## Sn3O4 (tritin tetroxide) in P42/mbc, no. 135, temperature: 900, bands: hse06, carriers: holes, doping: 19
strained cells' levels (r2SCAN, without spin-orbit coupling) results
deformation potential constant for holes: 2.7 eV

## Os2IrB6 in Cmcm, no. 63
r²SCAN results
heat of formation: -0.14 eV atom⁻¹

## SiTeSe in C2/m, no. 12
r2SCAN+rVV10 results
calculated EP at the smallest direct gap: 0.03 eV

## YGe3 in Cmcm
r2SCAN, for the best-conducting or the mean polarisation results
lowest plasmon excitation energy (polarization-averaged or polarized along the best-conducting direction): 16.13 eV

## RbNbS2 in P63/mmc
r2SCAN+rVV10 results
crystal density: 4.83 g/cm3
decomposition energy (negative if stable): 24 meV/atom
atomisation energy per atom: 4.82 eV atom⁻¹

## YMgAlB6 in Pmma, no. 51
r²SCAN results
heat of formation: -0.43 eV atom⁻¹

## SrTh3Si8 in P6/mmm, spin-orbit: if heavy
Eliashberg theory (on r2SCAN's linear response, with PBEsol's spin-orbit correction) results
Tc (isotropic Migdal–Eliashberg): 2.9 K
superconducting transition temperature from anisotropic Eliashberg theory in r2SCAN, including any correction for spin-orbit coupling: 3.0 K
λ: 0.60
logarithmic average phonon frequency ω_log in r2SCAN, including any spin-orbit correction: 18.9 meV
electronic heat capacity coefficient calculated with r2SCAN, after any correction for spin-orbit interaction: 21.71 mJ/(mol K²)
clean-limit λL (r2SCAN, SOC-corrected where applicable): 54 nm

## ScNb3O6 in R32, no. 155
HSE results
calculated electronic band gap: 1.78 eV

## CdPo (cadmium polonide) in F-43m, no. 216
HSE results
remark: without spin-orbit coupling
calculated electronic band gap: 0.14 eV

## LiInTe2 (lithium indium telluride) in Pmc21, no. 26, gap: G0W0, wavelength: 589, thickness: 500
r2SCAN+rVV10 with independent particles and G0W0's gap, at long wavelengths results
long-wavelength refractive index (IPA): 2.47
zero-frequency birefringence at the independent-particle level: 0.006

## rock-salt CaO in Fm-3m
Slack's formula on r2SCAN's elastic constants results
lattice thermal conductivity estimated with the Slack equation at room temperature: 78.4 W m-1 K-1
experiment: thermal conductivity = 13.9 W/(m K) (ceramic, pore-free)

## CuHgZnGaTe4 in I-4, no. 82
HSE results
calculated smallest direct gap: 0.97 eV

## Zn2AsCl in I-42d
HSE results
calculated smallest direct gap: 2.42 eV

## Cs4Pb3Sn in P-43n, no. 218
r²SCAN results
heat of formation: -0.41 eV atom⁻¹

## Bi2FeGaO6(01-12) slab in R3, no. 146
r2SCAN+U results
surface energy: 0.76 J/m²

## rocksalt magnesium selenide
DD-r2SCANH with spin-orbit coupling results
minimum direct energy gap less the fundamental gap with the dielectric-dependent hybrid DD-r²SCANH: 0.96 eV